Calculated properties

With PBEsol, we obtain for NaSbSe2 (C2/m) an electron band mass of 0.16 m_e.

With LDA, we obtain for BeZn4Se3Te2 (Imm2) an electron band mass of 0.10 m_e.

With LDA, we obtain for a two-dimensional crystal of SiP (R3m) (4 layers) an electron band mass of 0.25 m_e.

Calculations on Al2Ga3P2Sb3 (Cm) with PBEsol+D3(BJ) yield an electron band mass of 0.24 m_e.